## tetragonal SrAgSi3 (#107)
HSE results
electronic density of states near the Fermi level (within about 0.2 eV): 0.188 states/eV per atom

## tetragonal MgZr4Zn (#123)
GGA-PBEsol results
elastic stiffness constant C33: 98.10 GPa
elastic stiffness constant C44: 49.71 GPa
direction-averaged Drude plasma frequency: 3.266 eV
intraband plasma frequency ωp (E ∥ ab): 3.534 eV
Drude plasma frequency for light polarized along c: 2.653 eV
directionally averaged resistivity–mean free path product: 13.81 10⁻¹⁶ Ω m²

## VFeCoGa (F-43m), -1.6% biaxial strain in the (001) plane
GGA-PBEsol results
lowest optical phonon frequency at Γ (imaginary shown as negative): 193.4 1/cm

## tetragonal Ga2BAs3 (#119), (001) plane strained biaxially by +3%
PET-MAD-S 1.6+D3(BJ) (machine-learned potential) results
cell volume per atom: 19.9 A^3/atom